First-principles data

fluorinated wurtzite ZnO(10-10) with 11.9 F/nm², reaction Zn* + 2 F* + 2 CH3COOH(g) → Zn vacancy + Zn(CH3COO)2(g) + 2 HF(g) at a top Zn atom (originally bonded to 4 F and 1 O), simulation cell with a 1.34 nm² cross-section parallel to the surface by HSE06-D3(BJ)//r2SCAN+rVV10 (remark: r2SCAN+rVV10 missed its lab check on which materials etch; the surface is metastable, as it has a lower form) -> overall reaction energy per atom removed 2.04 eV
fluorinated α-Al2O3(0001), with 10.2 F per nm², reaction Al* + 3 F* + PMe3(g) → Al vacancy + AlF3(PMe3)(g) at a top Al atom (originally bonded to 3 F and 3 O), in a rebuilt form of the surface, 1.37 nm² cell by rev-vdW-DF2//r2SCAN+rVV10 (remark: not checked against measurements; the starting site has a lower form; the surface has many rebuilt forms, and lower ones may exist) -> overall reaction energy per atom removed 2.52 eV
amorphous-phase AlOF, reaction Al* + 3 F* + 2 pyridine(g) → Al vacancy + AlF3(py)2(g) (py = pyridine) at a top Al atom (originally bonded to 4 F and 2 O), surface: rebuilt, cell area: 1.39 nm² by r2SCAN+rVV10 (remark: not checked against measurements; one site of one small amorphous model) -> overall reaction energy per atom removed 2.68 eV
bulk ZrF4 in C2/c, etch reaction ZrF4(s) + 2 CO(g) → ZrF4(CO)2(g) by RPBE//r2SCAN+rVV10 (remark: only r2SCAN+rVV10 has a lab check's verdict) -> overall reaction energy per atom removed 0.24 eV
chlorine-terminated m-HfO2(-111) with a Cl surface density of 9.2 nm⁻², reaction Hf* + 4 Cl* + 2 PEt3(g) → Hf vacancy + HfCl4(PEt3)2(g) at a top Hf atom (originally bonded to 4 O and 3 Cl), simulation cell with a 1.31 nm² cross-section parallel to the surface by ωB97M-V//r2SCAN+rVV10 (remark: not checked against measurements; includes the strain of a crowded layer; may include a rearrangement of the surface) -> overall reaction energy per atom removed -0.41 eV
fluorinated monoclinic HfO2(-111) surface at a F coverage of 18.3 nm⁻², reaction Hf* + 4 F* + 3 Zn(C2H5)2(g) → Hf vacancy + HfF(C2H5)3(g) + 3 ZnF(C2H5)(g) at a top Hf atom (originally bonded to already come out onto the surface, 6.3 Å from its site, and has 6 F), surface: rebuilt, cell area: 1.31 nm² by HSE06-D3(BJ)//r2SCAN+rVV10 (remark: r2SCAN+rVV10 missed its lab check on which materials etch; the surface has many rebuilt forms, and lower ones may exist; the surface is metastable, as it has a lower form) -> overall reaction energy per atom removed 6.13 eV
AlF3 (bulk) in R-3c, etch reaction AlF3(s) + THF(g) → AlF3(THF)(g) by RPBE//r2SCAN+rVV10 (remark: only r2SCAN+rVV10 has a lab check's verdict) -> overall reaction energy per atom removed 0.57 eV
LaF3(0001), reaction La* + 3 F* + 2 pyridine(g) → La vacancy + LaF3(py)2(g) (py = pyridine) at a top La atom (originally bonded to 9 F), simulation cell with a 1.33 nm² cross-section parallel to the surface by HSE06-D3(BJ)//r2SCAN+rVV10 (remark: not checked against measurements) -> overall reaction energy per atom removed 3.91 eV
MgF2(110), reaction Mg* + 2 F* + SiBr4(g) → Mg vacancy + MgFBr(g) + SiFBr3(g) at a top Mg atom (originally bonded to 5 F), 1.58 nm² cell by r2SCAN+rVV10 (remark: this method missed its lab check on which materials etch) -> overall reaction energy per atom removed 5.35 eV
InF3(01-12), reaction In* + 3 F* + 3 H(Me2amd)(g) → In vacancy + In(Me2amd)3(g) + 3 HF(g) (Me2amd = N,N'-dimethylacetamidinate) at a top In atom (originally bonded to 6 F), simulation cell with a 1.17 nm² cross-section parallel to the surface by HSE06-D3(BJ)//r2SCAN+rVV10 (remark: r2SCAN+rVV10 missed its lab check on which materials etch) -> overall reaction energy per atom removed 4.15 eV
amorphous HfOF2, reaction Hf* + 4 F* + 4 Hhfac(g) → Hf vacancy + Hf(hfac)4(g) + 4 HF(g) at a top Hf atom (originally bonded to 6 F), 1.39 nm² cell by RPBE//r2SCAN+rVV10 (remark: r2SCAN+rVV10 missed its lab check on which materials etch; one site of one small amorphous model) -> overall reaction energy per atom removed 2.07 eV
NiCl2(10-14), reaction Ni* + 2 Cl* + PF3(g) → Ni vacancy + NiCl2(PF3)(g) at a top Ni atom (originally bonded to 5 Cl), simulation cell with a 1.44 nm² cross-section parallel to the surface by ωB97M-V//r2SCAN+rVV10 (remark: not checked against measurements; another spin state is close in energy) -> overall reaction energy per atom removed 3.01 eV